DFT results

We ran r2SCAN on Ge$_2$Zn$_2$Zr (Cmcm) and found that its SC transition temperature (mu star = 0.10) is 0.88 K and its SC transition temperature (mu star = 0.16) is 0.15 K.

We ran r²SCAN+rVV10 on AlGa$_3$Sb$_4$ (P$\bar{4}$3m) and found that its average linear thermal expansion coefficient at 1000 K is 6.6 ppm/K and its average linear thermal expansion coefficient at 1300 K is 6.6 ppm/K.